Computed values

The reaction HfCp(NMe2)3 → C11H22HfN3* + H* (by C-H scission; HfCp(NMe2)3 = (cyclopentadienyl)tris(dimethylamido)hafnium) at a full inhibitor layer of HCOOH (bound by HCOOH → CHO2* + ½ H2; 7.4 per nm²), less one molecule per cell, on clean (110) surface of tungsten (in-plane cell area 1.48 nm²) was studied in r2SCAN+rVV10, where its net Bader charge of the reacting W atom at the TS equals 0.19 e, its net Bader charge of the reacting C atom at the TS equals 0.58 e and its net Bader charge of the reacting H atom at the TS equals -0.32 e.